MACE-MPA-0 (machine-learned potential) run on TiWSi2 in No. 31 (remark: doubtful: it relaxed to a cell whose proportions differ from the given one's by over 8%) finished: GH = 76.46 GPa, Young's modulus (Voigt–Reuss–Hill average) = 200.0 GPa, Poisson's ratio νH in the Hill approximation = 0.308, longitudinal sound velocity vl (polycrystalline) = 5.752 km/s, transverse acoustic velocity vT in polycrystalline form = 3.031 km/s, Debye temperature from elastic constants = 415.1 K
HSE06 run on Ni3Sn2Sb in Cmcm, (100) surface, 5.9 Å film (remark: doubtful) finished: electron work function = 4.4 eV
MACE-MPA-0 (machine-learned potential) run on Ga2CuAsSe2 in No. 119, Bi incorporated on the Se sublattice (Bi_Se), 1 of 10 replaced finished: substitution energy E_sub = 1.7 eV
PBEsol run on GaAlZnSeTe3 in No. 1 finished: longitudinal sound velocity vl (polycrystalline) = 3.507 km/s, transverse acoustic velocity vT in polycrystalline form = 2.029 km/s, Debye temperature from elastic constants = 220.0 K